Simulation summary

Calculations on TiMnCsF7 (Cmcm) with PBE+U yield a cell parameter a of 6.520 Å, a length of lattice vector b of 11.31 Å and a lattice constant c of 8.297 Å.
Calculations on CdPbSe2 (Cm) with r²SCAN+rVV10 yield a cell parameter a of 12.12 Å, a length of lattice vector b of 4.145 Å, a lattice constant c of 4.344 Å, a ρ of 7.270 g/cm³, a ⟨d_NN⟩ of 2.724 Å and an angle β between the conventional lattice vectors a and c of 90.55 deg.
Calculations on SnHfSr2O6 (P4/m) (+1% (001) biaxial strain) with DFT (PBEsol) yield a cell parameter a of 5.752 Å, a lattice constant c of 4.117 Å, a ρ of 6.931 g/cm³, a ⟨d_NN⟩ of 2.175 Å, a minimum distance from Sr to its nearest neighbors of 2.635 Å and a longest center-to-vertex distance in the Sr coordination polyhedron of 2.876 Å.
Calculations on InFeO3 (R32) (under an applied pressure of 4 GPa) with DFT (PBEsol) yield a cell parameter a of 5.246 Å, a lattice constant c of 13.89 Å, a ρ of 6.582 g/cm³, a ⟨d_NN⟩ of 2.009 Å and a mean In-site bond distance (CN = 6) of 2.174 Å.
With DFT (PBE), we obtain for Sc3InO6 (R3) (+1% (0001) biaxial strain) a cell parameter a of 5.472 Å, a lattice constant c of 14.38 Å, a ρ of 4.619 g/cm³, a ⟨d_NN⟩ of 2.099 Å, a minimum distance from Sc to its nearest neighbors of 2.089 Å and a longest center-to-vertex distance in the Sc coordination polyhedron of 2.228 Å.
With PBE+D3(BJ), we obtain for Sn4S5Se3 (P3m1) (+3% biaxial strain in the (0001) plane) a cell parameter a of 3.838 Å, a lattice constant c of 22.96 Å, a ρ of 4.946 g/cm³, a ⟨d_NN⟩ of 2.662 Å, a minimum distance from Se to its nearest neighbors of 2.719 Å and a longest center-to-vertex distance in the Se coordination polyhedron of 2.729 Å.
With DFT (PBEsol), we obtain for InScN2 (R-3m) (+2% (0001) biaxial strain) a cell parameter a of 3.298 Å, a lattice constant c of 31.05 Å, a ρ of 6.396 g/cm³, a ⟨d_NN⟩ of 2.288 Å, a minimum distance from N to its nearest neighbors of 2.256 Å and a longest center-to-vertex distance in the N coordination polyhedron of 2.334 Å.
Measurements on ThGeO4 (I41/a) find a = 5.145 Å (scheelite type, X-ray diffraction) and a density of 7.98 g/cm³ (scheelite (α), directly measured density). With r2SCAN meta-GGA, we obtain for scheelite-type thorium orthogermanate a cell parameter a of 5.152 Å, a lattice constant c of 11.55 Å, a ρ of 7.990 g/cm³, a ⟨d_NN⟩ of 1.873 Å, a minimum distance from Ge to its nearest neighbors of 1.769 Å and a longest center-to-vertex distance in the Ge coordination polyhedron of 1.769 Å.